rubidium potassium selenide (RbKSe$_{5}$) (Cm), (010) facet, 12.6 Å slab by LDA (remark: doubtful: the cells may differ in a second way, such as a distortion that only some of them made, so their differences needn't come from the stated change) => ionization potential (IP) 4.34 eV
NaBC (11$\bar{2}$0) surface (P6$_{3}$/mmc), 8.4 Å slab by PBEsol => ionization potential (IP) 3.15 eV
CaV2O6 (C2/c), (010) surface, 9.8 Å film by PBEsol => ionization potential (IP) 7.81 eV
Bi$_{2}$Te$_{2}$Se (010) surface (P2$_{1}$/m), 8.7 Å slab by HISS => ionization potential (IP) 5.96 eV
zinc monoxide (ZnO) (R3m), (11$\bar{2}$0) facet, 4.8 Å slab by r²SCAN+D3(BJ)-ATM => ionization potential (IP) 6.05 eV [experiment: ZnO (P63mc): ionisation energy = 7.3 eV (n-type, depends on adsorbed gases)]
silver zinc gallium selenide (AgZnGaSe$_{3}$) (Cm), (010) facet, 6.0 Å slab by PBEsol+D3(BJ) => ionization potential (IP) 5.62 eV
plumbic oxide (PbO$_{2}$) (I4/m), (100) facet, 11.2 Å slab by PBEsol => ionization potential (IP) 7.26 eV
vanadium bismuth oxide (VBiO$_{3}$) (Pnma), (100) facet, 11.2 Å slab by HSE12 (remark: doubtful: this k-mesh is coarse for a metal) => ionization potential (IP) 5.41 eV
AgBi$_{2}$Se$_{3}$Cl (010) surface (P2$_{1}$/m), 4.1 Å slab by HSE06 => ionization potential (IP) 5.92 eV
LaBrI2 (P21/m), (010) surface, 11.4 Å film by vdW-DF2 => ionization potential (IP) 6.23 eV
KNaPH (P3m1), (11-20) surface, 14.9 Å film by r2SCAN => ionization potential (IP) 2.86 eV
lithium zinc chloride (LiZnCl$_{3}$) (C2/m), 2D sheet, 2L by optPBE-vdW => ionization potential (IP) 8.03 eV
Mg5CdS6, (010) film, about 11 Å thick ({110} on the underlying cubic axes), with Se for the outermost S by r2SCAN => ionization potential (IP) 4.88 eV
Cs$_{2}$PoI$_{6}$ (111) surface (Fm$\bar{3}$m), 6.8 Å slab by LAK => ionization potential (IP) 6.18 eV
KCNSe (010) surface (P2$_{1}$/c), 11.2 Å slab by BEEF-vdW => ionization potential (IP) 5.61 eV
scandium iridium oxide (ScIrO$_{4}$) (P2$_{1}$/c), (010) facet, 7.6 Å slab by HSE06 => ionization potential (IP) 6.67 eV
indium tin selenide (InSnSe$_{3}$), 2D sheet by HISS => ionization potential (IP) 6.46 eV
magnesium copper indium sulfide (Mg$_{2}$CuInS$_{4}$) (I$\bar{4}$2m), (100) facet, 11.2 Å slab by r²SCAN+D4 => ionization potential (IP) 5.13 eV
magnesium vanadium oxide (Mg$_{2}$V$_{3}$O$_{8}$) (C2/m), (100) facet, 14.6 Å slab by r2SCAN => ionization potential (IP) 3.36 eV
lanthanum iridium oxide (LaIrO$_{4}$) (P2$_{1}$/c), (001) facet, 3.7 Å slab by PBEsol (remark: doubtful: this method may have relaxed the cell to another structure than the given one) => ionization potential (IP) 4.55 eV
lithium thallium zinc selenide (LiTlZnSe$_{2}$) (C2/m), (110) facet, 11.6 Å slab by PBEsol => ionization potential (IP) 5.28 eV
strontium zincate (SrZnO$_{2}$) (P3$_{1}$21), (10$\bar{1}$0) facet, 11.4 Å slab by r2SCAN => ionization potential (IP) 4.51 eV
tantalum niobium oxide (Ta$_{2}$NbO$_{6}$) (P4$_{2}$/mnm), (101) facet, 8.6 Å slab by LDA => ionization potential (IP) 5.21 eV
zirconium rhodium arsenide (ZrRhAs) (F$\bar{4}$3m), (110) facet, 4.3 Å slab by LDA => ionization potential (IP) 4.20 eV